Ba3TaAs3O in Pnma, No. 62, (0 1 0) surface, outermost layer Ba, subsurface As, from the bulk band edges; r2SCAN+rVV10; electron affinity (EA) 2.03 eV
YAlTeO6 in P-31c, Al on Te's site; HSE06; (0/-2) thermodynamic transition level above the valence band edge 1.95 eV; (0/-2) thermodynamic transition level below the conduction band edge 3.69 eV; (-2/-3) thermodynamic transition level above the valence band edge 2.45 eV; (-2/-3) thermodynamic transition level below the conduction band edge 3.19 eV